PBEsol predicts that ScCr2B6 (P6/mmm) has a N(E) within ~0.4 eV of EF of 0.527 states/eV per atom, a spin polarisation near the Fermi level of 41.06 %, an arithmetic mean of the Voigt and Reuss shear moduli of 208.7 GPa, an E_Hill of 490.0 GPa, an elastic constant C11 of 579.3 GPa and an elastic constant C12 of 120.2 GPa.